First-principles data

With r²SCAN+U, we obtain for FeAsO4·H2O (space group C2/c) (element: Li) a Li insertion capacity of 62 mAh/g.